According to TM, the point defect Ag_Sb⁰ (site 2 of 2) in AgSbTe₂ [P-3m1] (36-atom cell) has an electronic DOS in a window of about ±0.4 eV centered on the Fermi energy of 0.445 states/eV per atom.

According to HISS, Ge substituting for C (site 1 of 2) in Ta4AlC3 [P63/mmc] (16.7% Ge) has an electronic DOS in a window of about ±0.4 eV centered on the Fermi energy of 0.383 states/eV per atom.